Calculated properties

YIn2 [Imma] / r²SCAN / theoretical band gap: 0.00 eV
CaCu$_{2}$P$_{2}$ [I4/mmm, tetragonal] / r²SCAN / volume: 15.5 Å³ per atom